Calculated properties

Crystal & Symmetry & System & experiment & Method & Remark & Result \\
\hline
BaCuPbO4 & I4mm & - & - & DFT (PBE) & - & DOS within ~0.2 eV of EF 0.376 states/eV per atom \\
AlBNAs & Pmm2 & at 8 GPa & - & DFT (PBEsol) & - & DOS within ~0.2 eV of EF 0.188 states/eV per atom; mean carrier speed at the Fermi energy 8.565 10⁵ m/s \\
Ir1 Ni1 Si4 & #166 & 2 GPa & - & rev-vdW-DF2 & - & DOS within ~0.2 eV of EF 0.214 states/eV per atom \\
Nb3Mo3PtAl & R3 & +2% uniaxial strain along [0001] & - & DFT (PBE) & - & DOS within ~0.2 eV of EF 1.274 states/eV per atom; elastic strain energy 3.714 meV/atom; uniaxial stress (tension positive) 3.564 GPa \\
Ge5SiC2 & R3m & -1% biaxial strain in the (0001) plane & - & GFN1-xTB (tight binding) & - & DOS within ~0.2 eV of EF 0.086 states/eV per atom; elastic strain energy 2.006 meV/atom; average in-plane stress (tensile positive) -1.736 GPa \\
Fe1 Pt3 & #221 & lattice parameters set to Co3Fe values & unstrained Fe1 Pt3 (Cu3Au type, Pm-3m): ordered moment = 3.3 μB (for Fe, atomically ordered, neutron diffraction) & WC & - & DOS within ~0.2 eV of EF 1.101 states/eV per atom; mean carrier speed at the Fermi energy 3.874 10⁵ m/s; spin polarization P close to the Fermi level -15.34 %; maximum local spin moment 2.201 μB \\
rock salt tantalum(IV) carbide & #225 & under biaxial strain of +2.25% in the (110) plane, other dimensions fixed & - & DFT-LDA & - & DOS within ~0.2 eV of EF 0.329 states/eV per atom; mean carrier speed at the Fermi energy 9.122 10⁵ m/s \\
TaWC2 & C2/m & -2.25% biaxial strain in the (001) plane, other dimensions held & - & DFT-LDA & - & DOS within ~0.2 eV of EF 0.333 states/eV per atom; elastic strain energy 32.02 meV/atom; average in-plane stress (tensile positive) -23.16 GPa \\
Al1 B2 In1 Sb4 & #8 & biaxial ε∥ = -1%, (001) plane & - & TPSS & - & DOS within ~0.2 eV of EF 0.124 states/eV per atom \\
Al1 N3 W2 & #71 & 4 GPa & - & DFT (PBEsol) & - & DOS within ~0.2 eV of EF 0.254 states/eV per atom \\
Bi2 Cr1 S2 Te2 & - & nanosheet, +3% equibiaxial in-plane strain & - & DFT (PBE) & - & DOS within ~0.2 eV of EF 0.548 states/eV per atom; spin polarization P close to the Fermi level 99.60 %; maximum local spin moment 3.608 μB; elastic strain energy 10.93 meV/atom; mean normal membrane stress (tension positive) 2.779 N/m \\
C1 In1 Nb1 Sc1 & #187 & - & - & DFT (PBE) & - & DOS within ~0.2 eV of EF 0.381 states/eV per atom \\
HfN (hafnium(III) nitride) & #194 & 5 GPa & - & DFT (PBE) & - & DOS within ~0.2 eV of EF 0.249 states/eV per atom \\
C1 Si5 & #119 & uniaxial strain ε = -2% along [001] & - & optB88-vdW & - & DOS within ~0.2 eV of EF 0.024 states/eV per atom; elastic strain energy 3.447 meV/atom; uniaxial stress (tension positive) -3.269 GPa \\
Al4 N3 Sb1 & #156 & 2 GPa & - & LAK & - & DOS within ~0.2 eV of EF 0.126 states/eV per atom \\
Co2 Mo1 Ta1 & #65 & [001], [100] shear strain component = +2.4% & - & DFT (PBE) & doubtful: the k-mesh, or the interpolation on it, may be too coarse & DOS within ~0.2 eV of EF 0.973 states/eV per atom; mean carrier speed at the Fermi energy 3.767 10⁵ m/s \\
HgAl3 & P-6m2 & - & - & DFT (r2SCAN) & - & DOS within ~0.2 eV of EF 0.315 states/eV per atom \\
N3 Nb1 Zr2 & #164 & - & - & DFT (PBEsol) & - & DOS within ~0.2 eV of EF 0.357 states/eV per atom \\
ordered CrSe0.5Te0.5 & #31 & uniaxial strain ε = +1.6% along [100] & - & DFT (PBEsol) & - & DOS within ~0.2 eV of EF 0.698 states/eV per atom; maximum local spin moment 3.266 μB; elastic strain energy 0.771 meV/atom; uniaxial stress (tension positive) 0.735 GPa \\
Al2Cu & P-3m1 & +4.5% biaxial strain in the (11-20) plane, other dimensions held & - & revTPSS & - & DOS within ~0.2 eV of EF 0.264 states/eV per atom; mean carrier speed at the Fermi energy 10.26 10⁵ m/s \\
O4 Ti1 W1 & #65 & 5 GPa & - & DFT (PBEsol) & - & DOS within ~0.2 eV of EF 0.570 states/eV per atom \\
Al2 Ba3 Hf3 & #115 & - & - & DFT (PBEsol) & - & DOS within ~0.2 eV of EF 1.238 states/eV per atom \\
NiAs-type vanadium(II) sulfide & - & - & - & MS2 & - & DOS within ~0.2 eV of EF 0.803 states/eV per atom; mean carrier speed at the Fermi energy 3.425 10⁵ m/s \\
Ni2 O5 Sr3 & #71 & biaxial ε∥ = -1.2%, (100) plane & - & vdW-DF2 & doubtful & DOS within ~0.2 eV of EF 0.437 states/eV per atom; spin polarization P close to the Fermi level -55.37 % \\
Hf1 O1 Si1 & #129 & - & - & DFT (r2SCAN) & doubtful & DOS within ~0.2 eV of EF 0.140 states/eV per atom \\
Cu5 Li1 & #191 & - & - & DFT (PBE) & - & DOS within ~0.2 eV of EF 0.304 states/eV per atom \\
C1 Ge7 & #156 & under biaxial strain of +1.6% in the (0001) plane, other dimensions fixed & - & DFT (PBEsol) & doubtful: the k-mesh, or the interpolation on it, may be too coarse & DOS within ~0.2 eV of EF 0.113 states/eV per atom \\
AlB2-type tungsten diboride & - & - & - & revTPSS & - & DOS within ~0.2 eV of EF 0.451 states/eV per atom; mean carrier speed at the Fermi energy 7.390 10⁵ m/s \\
Au1 Cs2 I6 Y1 & #123 & - & - & DFT (PBEsol) & doubtful & DOS within ~0.2 eV of EF 0.073 states/eV per atom \\
ordered Sn0.5Ge0.5 & #8 & biaxial ε∥ = +1%, (001) plane & - & DFT-LDA & - & DOS within ~0.2 eV of EF 0.450 states/eV per atom \\
V3Mn3Sn2 & Pm & +1% uniaxial strain along [010] & - & DFT (PBEsol) & doubtful & DOS within ~0.2 eV of EF 0.807 states/eV per atom; spin polarization P close to the Fermi level 8.26 %; maximum local spin moment 1.683 μB; elastic strain energy 0.853 meV/atom; uniaxial stress (tension positive) 1.915 GPa \\
alpha-calcium metal & - & - & - & r²SCAN+D3(BJ) & - & DOS within ~0.2 eV of EF 1.182 states/eV per atom; ħω_p (directional average) 4.693 eV; direction-averaged resistivity scaling figure of merit (ρ0λ) 12.50 10⁻¹⁶ Ω m² \\